[r2SCAN-D4/SMD//B3LYP-D4] process S(O)2(OH)(OOH) + SiH(SiH3)(OSiH3)2 → H2SO4 + Si(OH)(SiH3)(OSiH3)2 in the aqueous phase, undissociated molecules at 1 mol/L in pure water, no explicit solvent (remark: checked against only a few measurements): Gibbs energy of reaction at 25 °C = -461.4 kJ/mol
[rev-vdW-DF2//r2SCAN+rVV10] hydroxylated wurtzite-structure ZnO(10-10) slab with 3.0 on-top OH, 3.0 bridging OH and 3.0 H2O per nm², reaction O-H* + GaMe3 → O-GaMe2* + CH4 (first ligand exchange), 1.34 nm² cell (remark: not checked against measurements): adsorption energy before reaction (negative if bound) = -0.75 eV, reaction energy (from the separated reactants to the separated products) = -1.89 eV, reaction energy (from the separated reactants to the adsorbed products, before desorption) = -2.07 eV, desorption energy of the gaseous product = 0.18 eV
[HISS + one-dimensional multiphonon theory with HSE06 coupling] α-Al2O3, vanadium at the Al position, net spin 2 μB at charge 0 and 3 μB at charge -1 (remark: such values missed their lab check badly, and real capture can be far faster): direct multiphonon capture cross-section at 300 K (electron capture at charge 0) = 4.5e-24 cm²
[HSE06 ΔSCF on r2SCAN+rVV10 geometries] bare GaAs(110), F atom (in F3S, which has no bond to the surface; bonded to S; F-S 1.53 Å) of reacted SF6 (split into F3S (with no bond to the surface) and 3 × F (on Ga)), coverage 0.74 per nm² (remark: not checked against measurements; other products may be lower; less sure, as electrons probably drifted into a level that the hole pulls down; a charge-transfer final state, so the main line may lie higher): core-level F 1s binding-energy shift (relative to F bonded to S in gaseous SF6) = -1.27 eV
[r2SCAN on HSE06 geometries] baddeleyite-type HfO2, F-Sr pair (FO–SrHf), charge 0, spin 1/2, on the O site with 3 Hf at a mean 2.08 Å, about C1 symmetry, nucleus: Hf with 7 O at 2.04 to 2.23 Å, 3.08 Å from the atom with the most spin (remark: this charge is never the stable one; the isotropic part lacks core polarization): isotropic ¹⁷⁷Hf hyperfine coupling a = -7.37 MHz, axial ¹⁷⁷Hf hyperfine coupling b (A∥ = a + 2b) = -0.35 MHz
[rev-vdW-DF2//r2SCAN+rVV10] clean GaSb(110) surface, reaction CCl4(g) → CCl3* + Cl* (dissociative adsorption; CCl3 goes to the Sb atom and Cl to the Ga atom) at two bonded surface atoms (bare Ga and bare Sb), 1.58 nm² cell (remark: not checked against measurements): adsorption energy before reaction (negative if bound) = -0.36 eV, reaction energy (from the separated reactants to the product) = -1.88 eV
[rev-vdW-DF2] the reaction SiH3Cl* → SiH2Cl* + H* on Co/Si-terminated CoSi(100) precovered with 1.3 iPr-amd per nm², 1.56 nm² cell, iPr-amd: N,N'-diisopropylacetamidinate: Si-H distance in the transition state (breaking bond) = 2.53 Å, magnitude of the transition state's imaginary frequency (rigid slab) = 456 cm-1, net Bader charge on the adsorbate in the transition state = -0.39 e, zero-point correction to the forward barrier = -0.07 eV
[DFT (PBEsol)] (Zn, Sn)-codoped w-GaN with Zn on 16.7% and Sn on 16.7% of cation sites, stress-free, one quasi-random Ga32Zn8Sn8N48 cell, uniform polarization reversal through the layered hexagonal structure (remark: not checked against measurements): switching barrier = 372.0 meV per formula unit, energy of the reversed state relative to the start, with the dopants left in place = -2.5 meV per formula unit, spontaneous polarization (half the charge switched along c) = 128.3 μC/cm²
[HSE06 hybrid DFT] tetragonal rutile SnO2, Ga-Ta pair (GaSn–TaSn), charge +1, spin 1/2, about Cs symmetry, nucleus: Ga with 5 O at 1.94 to 2.16 Å, part of the defect, 2.16 Å from the atom with the most spin (remark: the isotropic part lacks core polarization): principal ⁶⁹Ga hyperfine value (smallest in size) = -33.3 MHz, principal ⁶⁹Ga hyperfine value (middle in size) = -34.9 MHz, principal ⁶⁹Ga hyperfine value (largest in size) = -36.4 MHz
[HSE06 on r2SCAN geometries] amorphous oxide of In and Ga in the atomic ratio 2:1, O atom (bonded to 4 In; 3.98 Å from the defect) at interstitial H (charge -1; as a hydroxyl; nearest metals In at 2.5 Å, In at 2.7 Å, In at 2.7 Å, In at 2.7 Å and In at 2.8 Å) (remark: such values missed their lab check; a learned potential made the glass; metals trap two of the electrons, and in HSE06 such forms are almost never as stable as charge +1; includes a lasting rearrangement of the glass): quadrupole coupling C_Q of ¹⁷O = 2.24 MHz
[r2SCAN meta-GGA] Nb at the Ir/TiN coincidence phase boundary with (111) planes facing each other and Ti-terminated TiN, substituting on the most compressed Ir site, one solute atom per 1.02 nm², matched at 16:13 surface cells, rotated by 13.9°, TiN strained by 0.8% and 0.8% (remark: not checked against measurements; an idealized interface, with no sites tried inside the TiN): segregation energy from a substitutional site in bulk Ir (negative if bound) = 0.35 eV
[HSE06-D3(BJ)//r2SCAN+rVV10] α-cristobalite SiO2(101) with a single-silanol surface concentration of 4.9 × 10¹⁴ cm⁻², reaction O-La(C5H5)2* + H2O → O-La(C5H5)(OH)* + CpH (co-reactant's ligand exchange; following O-H* + LaCp3 → O-La(C5H5)2* + CpH; the grafted La is bonded to two O and two OH of the surface), 1.63 nm² cell: lowest unoccupied level of the slab (after the step, with any gaseous product gone, relative to vacuum) = -1.27 eV
[PBEsol on HSE06 geometries] hexagonal GaN, Fe-Ge pair (FeGa–GeGa), charge +1, spin 5/2, about Cs symmetry, nucleus: N with 3 Ga at 1.94 to 1.95 Å and 1 Fe at 1.95 Å, 1.95 Å from the atom with the most spin, mean of 2 alike: isotropic ¹⁴N hyperfine coupling a = 4.12 MHz, axial ¹⁴N hyperfine coupling b (A∥ = a + 2b) = 0.99 MHz, quadrupole coupling eQVzz/h of ¹⁴N = -0.73 MHz, net spin on the atom (in its Voronoi cell) = 0.210 electrons
[HSE06 hybrid DFT] HfZrO4 [Pc], Si on Hf's site next to a vacancy of O, polar orthorhombic phase, Hf and Zr in alternate (001) planes, charge +1, spin 1/2, on the O site with 2 Hf and 2 Zr at a mean 2.19 Å, about C1 symmetry, nucleus: Zr with 6 O at 2.04 to 2.26 Å, 3.49 Å from the atom with the most spin (remark: hardly checked against measurements for such a metal; this charge is never the stable one; much of the isotropic part may be the PAW potential's error; the isotropic part is numerically unsure by about 3 MHz; the orbital term is left out, and may be large; the isotropic part lacks core polarization): principal ⁹¹Zr hyperfine value (smallest in size) = -36.3 MHz, principal ⁹¹Zr hyperfine value (middle in size) = -45.8 MHz, principal ⁹¹Zr hyperfine value (largest in size) = -80.6 MHz
[RPBE//rev-vdW-DF2] CCH2CHCCCHCHC* → CCH2CHCC* + CHCHC* on Ir(100) (remark: not checked against measurements): reaction energy (each species adsorbed separately) = 0.29 eV
[r2SCAN-D4//ωB97X-D3(BJ)] gas-phase ion-pair formation e⁻ + Co(CO)2(NO)(thf) → Co(CO)2(thf)⁺ + NO⁻ + e⁻, thf: tetrahydrofuran (remark: not checked against measurements): thermochemical threshold energy at 0 K = 8.29 eV
[ωB97M-V/SMD//B3LYP-D4] oxidation of the Si-Si bond in the silicon cluster model SiF3-SiH(SiH3)2 by H2O2 in aqueous solution, 3 further explicit waters, etchant at 1 mol/L, multistep oxidation (remark: this method missed its lab check): Gibbs energy barrier at 25 °C (largest rise from the reactants or any minimum reached first) = 59.2 kJ/mol, log10 of the Eyring rate per bond in s⁻¹ (25 °C, 1 mol/L of etchant) = 2.4, log10 of the second-order Eyring rate constant per bond in L mol⁻¹ s⁻¹ (25 °C, dilute limit) = 2.4
[r2SCAN ΔSCF on r2SCAN+rVV10 geometries] bare In0.5Ga0.5As(110), O atom (bonded to O, and to Ga of the surface) of intact adsorbed O3, coverage 0.69 per nm² (remark: its lab check passed, but had no case like this; the alloy is an ordered stand-in; at best metastable, as a reacted form is lower; less sure, as electrons probably drifted into a level that the hole pulls down): core-level O 1s binding energy (from the vacuum level of the adsorbate-free surface, calibrated to one measured line) = 535.67 eV
[r2SCAN + Landauer transport] Ni solute at the (11-24)[1-100] STGB in hcp Ru, substituting for Ru, 1.55 solute atoms per nm² (remark: this method missed its lab check on pure metals' clean boundaries; may not be converged): specific resistance added to the clean boundary's = -0.003 fΩ m², specific resistance = 0.740 fΩ m², mean electron reflection probability = 56.6 %, Landauer conductance per area = 0.7653 ×10¹⁵ S/m²
[transition-state theory with Eckart tunneling on CCSD(T)//ωB97X-D3(BJ)] vapor-phase ligand metathesis of Sn(CH3)4 with SiH2Cl2 giving Sn(CH3)3Cl and SiH2ClCH3 (remark: not checked against measurements; part of the path wasn't followed, so the barrier may be higher; its basis overbinds saddles with such heavy atoms, so the barrier is probably too low): log10 of the rate constant in cm³ molecule⁻¹ s⁻¹ (100 °C, high-pressure limit) = -37.7, log10 of the rate constant in cm³ molecule⁻¹ s⁻¹ (200 °C, high-pressure limit) = -32.9, log10 of the rate constant in cm³ molecule⁻¹ s⁻¹ (300 °C, high-pressure limit) = -29.8, log10 of the rate constant in cm³ molecule⁻¹ s⁻¹ (400 °C, high-pressure limit) = -27.5
[G0W0@ωB97X-D3(BJ)//ωB97X-D3(BJ)] gaseous SeF5, name: selenium pentafluoride (remark: not checked against measurements): binding energy of occupied level 7 (counted from the highest, with levels of like energy grouped) = 17.8 eV, binding energy of occupied level 8 (counted from the highest, with levels of like energy grouped) = 20.0 eV, binding energy of occupied level 9 (counted from the highest, with levels of like energy grouped) = 20.4 eV, binding energy of occupied level 10 (counted from the highest, with levels of like energy grouped) = 25.4 eV, binding energy of occupied level 11 (counted from the highest, with levels of like energy grouped) = 25.9 eV, binding energy of occupied level 12 (counted from the highest, with levels of like energy grouped) = 37.4 eV
[r2SCAN meta-GGA] Ni2Si [Pnma], interstitial Zn (remark: not checked against measurements; it pushes an atom of Si off its site): solution energy (against bulk Zn) = 3.81 eV
[DFT (PBEsol)] cubic ZrN, Fe at the Zr position (FeZr) (remark: not checked against measurements): isotropic principal value of the elastic dipole (positive if it expands the crystal) = -5.7 eV
[RPBE on r2SCAN geometries] RuSi [#221], vacancy-mediated Os diffusion, on Ru's site, paired with a vacancy of Ru (remark: not checked against measurements; sensitive to the numerical settings; activation energies built on it missed their lab check): migration barrier (in all three dimensions) = 4.20 eV, top of the highest hop in which the guest moves (above the lowest guest-vacancy pair) = 4.20 eV
[ωB97M-V/SMD//B3LYP-D4] rupture of the Al-N linkage in the Al(OH)2(H2O)-NHAl(OH)2(H2O) cluster (a model of AlN) by H2O2 with its O-O bond intact, in water, 3 further explicit waters, etchant at 1 mol/L, a path on which the metal first binds the new group (remark: this method missed its lab check; includes the metal's uptake of water; the metal may hold too few waters; forms with a further bridge, which can be much lower, were left out): electronic energy of the reactant complex relative to the separated reactants = -94.3 kJ/mol, electronic energy of the first transition state relative to the separated reactants (Al-O forms and 2 H transfers) = -41.0 kJ/mol, electronic energy of the intermediate relative to the separated reactants (with the bond whole and a new group other than water on the metal) = -87.0 kJ/mol, electronic energy of the second transition state relative to the separated reactants (Al-N breaks and H transfer) = -13.7 kJ/mol, electronic energy of the product complex relative to the separated reactants = -120.3 kJ/mol
[ωB97M-V/SMD//B3LYP-D4] second intermediate in the aqueous cleavage of the B-O bond of B(OH)2-OPO(OH)2 (a cluster model of borophosphosilicate glass) by H3PO4, 3 further explicit waters, etchant at 1 mol/L, associative path; at this point: adduct: B-O Wiberg bond order (bond to the leaving group) = 0.67, intrinsic atomic orbital charge on the central B = 0.89 e, intrinsic atomic orbital charge on the leaving O = -0.86 e
[r2SCAN+rVV10] silicon dangling bond back-bonded to three silicon atoms near the interface of SiO2 with Si(001), 0.7 Å into the Si from interface 2, total charge 0, reaction: Si-H + H2O → Si-OH + H2 (remark: one path at one site in one model; not checked against measurements): forward barrier = 1.65 eV, reverse barrier = 1.83 eV, reaction energy (final less initial state) = -0.18 eV
[r2SCAN+rVV10] isolated slab of 4 cation layers cleaved from bulk rutile TiO2 (P42/mnm) along the (110) plane, 2×1 cell, with 1 × (3 O replaced by 2 N) on each face per 38 Å² cell (remark: not checked against measurements): surface stress along the cell's 5.90 Å edge (positive if tensile) = -1.46 N/m, surface stress perpendicular to the cell's 5.90 Å edge (positive if tensile) = 2.39 N/m, magnitude of the shear surface stress along the cell's 5.90 Å edge = 0.01 N/m
[RPBE] Pt grown pseudomorphically on the clean (100) surface of cubic TaN (remark: the same calculation in r2SCAN+rVV10 missed its lab check on wetting; depends on the slab's thickness, as the crystal is unstable; a layer relaxed to another structure in this method; includes a change of the substrate itself; a soft, vacancy-free slab, unlike the real crystal): energy per atom to add monolayer 2 from the unstrained bulk metal = 0.44 eV
[r2SCAN meta-GGA] interstitial O in amorphous In-Ga-Zn oxide (In:Ga:Zn = 3:1:1), at a site where it rests at charge 0 as a peroxide ion, with O bonded to In at 2.26 Å, In at 2.29 Å, In at 2.31 Å, and O bonded to In at 2.27 Å, In at 2.28 Å, Fermi level at the conduction band minimum, against ½O2 (remark: a learned potential made the glass; not checked against measurements, and a related check on crystals missed; one site in one model; includes a lasting rearrangement of the glass): formation energy (charge -2) = 0.01 eV
[rev-vdW-DF2//r2SCAN+rVV10] LiF surface with (100) orientation, ligand transfer F* + PCl3 → Cl* + PFCl2, which hands Cl to a top Li atom (originally bonded to 5 F), 1.18 nm² cell (remark: r2SCAN+rVV10 missed its lab check on barriers; the product has a lower form; the products lie above the transition state; the saddle covers only part of the step): overall barrier (largest rise from any state to a later one, desorption included) = 1.91 eV
[PBEsol on HSE06 geometries] wurtzite AlN [#186], Pt at the Al position (PtAl), charge +1, spin 1, about C3v symmetry, nucleus: Al with 4 N at 1.87 to 1.89 Å, 3.18 Å from the atom with the most spin, mean of 6 alike: quadrupole coupling eQVzz/h of ²⁷Al = -2.57 MHz, net spin on the atom (in its Voronoi cell) = 0.016 electrons